{"formula": "Si2CSn", "sg": "Fmm2, orthorhombic", "xc": "r2SCAN", "lattice constant a [angstrom]": 3.678, "unit cell dimension b [angstrom]": 8.956, "c-axis lattice parameter [angstrom]": 9.068, "density [g/cm³]": 4.156, "average nearest-neighbor distance [angstrom]": 1.994, "d_min(Sn–first shell) [angstrom]": 2.223}
{"formula": "CsKH2I4", "sg": "I422, tetragonal", "xc": "HSE06", "lattice constant a [angstrom]": 8.279, "c-axis lattice parameter [angstrom]": 9.488, "density [g/cm³]": 3.481, "average nearest-neighbor distance [angstrom]": 2.407, "d_min(H–first shell) [angstrom]": 1.908, "longest center-to-vertex distance in the H coordination polyhedron [angstrom]": 1.908}
{"formula": "Cu2CdGeS2Se2", "sg": "Fmm2, orthorhombic", "xc": "r2SCAN", "lattice constant a [angstrom]": 7.947, "unit cell dimension b [angstrom]": 7.973, "c-axis lattice parameter [angstrom]": 10.79, "density [g/cm³]": 5.189, "average nearest-neighbor distance [angstrom]": 2.342, "S–neighbour distance averaged over the 4 closest atoms [angstrom]": 2.356}
{"formula": "Mg2Al2S3Te2", "sg": "P-3m1, trigonal", "case": "pressure: 1.5 GPa", "xc": "HSE06+D3", "lattice constant a [angstrom]": 3.892, "c-axis lattice parameter [angstrom]": 15.74, "density [g/cm³]": 3.651, "average nearest-neighbor distance [angstrom]": 2.404, "d_min(Te–first shell) [angstrom]": 2.601, "longest center-to-vertex distance in the Te coordination polyhedron [angstrom]": 2.601}